{"formula": "Pd4AuZn5", "sg": "P4/mmm", "case": "(110) surface, 6.1 Å film", "xc": "r2SCAN meta-GGA", "work function [eV]": 4.57}